MACE-MPA-0 (machine-learned potential) gives a neutral S vacancy in Mg4SSe3 (R3m) (32-atom cell, from the pure elements) a formation energy E_f of 4.6 eV. vdW-DF2 predicts that the neutral point defect Li_i in hafnium(IV) telluride (HfTe2) (P-3m1, no. 164) (biaxially strained by +1.2% in the (0001) plane, supercell of 27 atoms, tellurium-rich) (remark: doubtful: it includes the strain energy of another functional's geometry) has a formation energy E_f of -0.6 eV. PET-OMAD-S (machine-learned potential) predicts that the neutral point defect Ga_As in CuAu-I ordered InGaAs2 (vs. pure elements, 32 atoms/cell) has a formation energy E_f of 1.7 eV. DFT-PBEsol gives a neutral Al-on-Ta antisite in TiTaAl2 (Pmmm) (32-atom cell, from the pure elements) a formation energy E_f of -0.2 eV. PET-OMat-S (machine-learned potential) predicts that the neutral point defect V_H in fluorite-type titanium(II) hydride (H-rich limit, 48-atom supercell) has a formation energy E_f of 0.8 eV. r²SCAN+rVV10 predicts that a neutral Sn-on-C antisite (site 1 of 3) in SnC (P63mc) (48-atom cell, Sn-rich) has a formation energy E_f of 4.9 eV. SevenNet-0 (machine-learned potential) gives a neutral O vacancy (next to 3 Al and 1 Mg) in MgAl2O4 (Imma) (28-atom cell, from the pure elements) a formation energy E_f of 7.9 eV. DFT-r2SCAN predicts that the neutral point defect Pt_i in fcc platinum (vs. pure elements, 27 atoms/cell) (remark: doubtful) has a formation energy E_f of 8.0 eV. RPBE gives the neutral point defect V_S (site 1 of 2) in Ge5S2Te3 (Cm, no. 8) (vs. pure elements, 30 atoms/cell) (remark: doubtful: it includes the strain energy of another functional's geometry) a formation energy E_f of 1.5 eV. vdW-DF-cx gives the neutral point defect V_Si in WMoCSi (P3m1, no. 156) (vs. pure elements, 36 atoms/cell) (remark: doubtful: it includes the strain energy of another functional's geometry) a formation energy E_f of 1.8 eV. DFT-PBE gives the neutral point defect V_Hf (site 1 of 2) in Hf4Ni4PbSi3 (P-43m, no. 215) (vs. pure elements, 24 atoms/cell) (remark: doubtful: it includes the strain energy of another functional's geometry) a formation energy E_f of 4.6 eV. DFT (LDA) gives the neutral point defect V_F in indium trifluoride (InF3) (R-3c, no. 167) (In-rich limit, 32-atom supercell) (remark: doubtful: it includes the strain energy of another functional's geometry) a formation energy E_f of 1.4 eV. PET-OMat-S (machine-learned potential) predicts that the neutral point defect V_N (next to 4 Al and 2 Sc) in Sc2AlN3 (I4/mmm, no. 139) (vs. pure elements, 30 atoms/cell) has a formation energy E_f of 3.0 eV. DFT-r2SCAN predicts that the neutral point defect N_i in VMoN2 (P-3m1, no. 164) (vs. pure elements, 36 atoms/cell) has a formation energy E_f of 3.0 eV. PET-OMat-S (machine-learned potential) predicts that the neutral point defect Al_i in ScAlN2 (P3m1, no. 156) (vs. pure elements, 36 atoms/cell) has a formation energy E_f of 4.5 eV. DFT-PBE predicts that the neutral point defect V_Ni in NiCu2Al3 (P2/m, no. 10) (vs. pure elements, 24 atoms/cell) has a formation energy E_f of 1.3 eV. DFT-r2SCAN predicts that the neutral point defect V_Al (site 2 of 2) in Ga3Al2As5 (R3m, no. 160) (vs. pure elements, 40 atoms/cell) (remark: doubtful: it includes the strain energy of another functional's geometry) has a formation energy E_f of 4.4 eV. DFT-r2SCAN gives a neutral S interstitial in Cd2Zn2SSe3 (Pm) (32-atom cell, from the pure elements) a formation energy E_f of 1.2 eV. AM05 predicts that the neutral point defect V_Bi in bismuth antimonate (BiSbO4) (Cmmm, no. 65) (vs. pure elements, 24 atoms/cell) (remark: doubtful: it includes the strain energy of another functional's geometry) has a formation energy E_f of 5.1 eV. DFT-PBE predicts that the neutral point defect V_I in rock salt rubidium iodide (I-rich limit, 32-atom supercell) has a formation energy E_f of 3.6 eV. PBE+D4 predicts that a neutral Al vacancy (site 3 of 3) in InAl3O6 (R3) (40-atom cell, from the pure elements) (remark: doubtful: it includes the strain energy of another functional's geometry) has a formation energy E_f of 11.9 eV. RPBE gives the neutral point defect Ge_Pd (site 1 of 2) in PdNiGeSi (Pm, no. 6) (vs. pure elements, 32 atoms/cell) (remark: doubtful: it includes the strain energy of another functional's geometry) a formation energy E_f of 3.0 eV. MACE-MPA-0 (machine-learned potential) gives the neutral point defect Zn_Sc in ScTaReZn (F-43m, no. 216) (vs. pure elements, 32 atoms/cell) a formation energy E_f of 1.1 eV. PET-OMat-S (machine-learned potential) predicts that the neutral point defect Li_i in octalithium plumbate (Li8PbO6) (R-3, no. 148) (vs. pure elements, 30 atoms/cell) has a formation energy E_f of -0.3 eV. PET-OMat-S (machine-learned potential) gives the neutral point defect V_P (next to 3 Al and 1 In) in CuPt-type InAlP2 (vs. pure elements, 28 atoms/cell) a formation energy E_f of 3.3 eV. PET-MAD-S 1.6 (machine-learned potential) predicts that the neutral point defect Si_Ge (site 3 of 9) in Ge3Si (P3m1, no. 156) (Ge-rich limit, 36-atom supercell) has a formation energy E_f of -0.1 eV. LAK gives the neutral point defect W_Ti in WTiC2 (R-3m, no. 166) (vs. pure elements, 28 atoms/cell) (remark: doubtful: it includes the strain energy of another functional's geometry) a formation energy E_f of 3.0 eV. DFT-PBE gives a neutral Al vacancy in ScGa2AlO6 (R3) (40-atom cell, from the pure elements) a formation energy E_f of 11.3 eV. DFT-r2SCAN gives the neutral point defect V_N (next to 2 Ti and 4 Zr) in ZrTi2N3 (I4/mmm, no. 139) (vs. pure elements, 30 atoms/cell) a formation energy E_f of 3.3 eV. MACE-MPA-0 (machine-learned potential) gives a neutral Al vacancy (14-fold site) in LuCu4Al8 (Immm) (26-atom cell, from the pure elements) a formation energy E_f of 0.9 eV. PBE+D3 gives the neutral point defect H_i in TlInTe5 (I-4, no. 82) (vs. pure elements, 28 atoms/cell) (remark: doubtful: it includes the strain energy of another functional's geometry) a formation energy E_f of 0.7 eV. DFT-r2SCAN predicts that the neutral point defect V_P in ThCr2Si2-type LaCo2P2 (I4/mmm, no. 139) (vs. pure elements, 25 atoms/cell) (remark: doubtful: it includes the strain energy of another functional's geometry) has a formation energy E_f of 3.6 eV.